Calculated properties

- NpO$_5$S, sheet: GGA-PBEsol average in-plane Young's modulus of the sheet 41.55 N/m, highest spin magnetic moment among all atomic sites 0.766 μB
- thallium monofluoride, sheet: MACE-MPA-0 (machine-learned potential) (remark: doubtful: it relaxed to a cell whose proportions differ from the given one's by over 8%) average in-plane Young's modulus of the sheet 15.13 N/m
- zirconium disulphide, sheet: GFN1-xTB (tight binding) average in-plane Young's modulus of the sheet 46.36 N/m
- AsTeCl, sheet: GGA-PBEsol average in-plane Young's modulus of the sheet 43.70 N/m